Simulation summary

## 4H-SiC (space group P63mc), interstitial Li, 4H polytype, charge +1, no free-carrier scattering, 1e20 defects/cm³
r2SCAN + T-matrix and Boltzmann transport results
remark: this method missed its lab check on dopants that give free carriers; the defect's scattering is probably a little low
lattice thermal conductivity perpendicular to the c axis at room temperature: 372 W/(m K)
lattice contribution to the thermal conductivity in the c direction at room temperature: 316 W/(m K)